compound; space group; functional; result; lab value
Be13C5N2; I-4m2; DFT-HSE06; calculated least direct gap 2.36 eV; -
CuZrO3; Pc; DFT-r2SCAN; calculated least direct gap 0.77 eV; -
CdSc2S4; Cmcm; DFT-HSE06; calculated least direct gap 2.10 eV; CdSc2S4 (spinel, Fd-3m): optical gap 2.3 eV (optical absorption)
Sr2Mg3S5; C2/m; DFT-r2SCAN; calculated least direct gap 3.20 eV; -
MgZnAlNbO6; R3; DFT-r2SCAN; calculated least direct gap 3.87 eV; -
TaNF2; Pbca; r2SCAN+rVV10; calculated least direct gap 2.87 eV; -
ThVO4; I41/a; DFT-HSE06; "calculated least direct gap 2.68 eV; density 7.45 g/cm³; energy above competing phases 34 meV/atom"; -
CsKSe; Pnma; DFT-HSE06; calculated least direct gap 3.06 eV; -
Na2AgSiO4; P4/nmm; DFT-HSE06; "calculated least direct gap 1.99 eV; density 3.56 g/cm³; energy above competing phases 155 meV/atom"; -
Sr4Ru2WO12; R-3; DFT-HSE06; calculated least direct gap 2.68 eV; -
Cs3Ag3Bi2; Cmce; DFT-HSE06; "calculated least direct gap 1.60 eV; calculated band gap with spin-orbit coupling 1.24 eV"; -
LiCa2Mn2P3; Cmcm; DFT-HSE06; calculated least direct gap 1.50 eV; -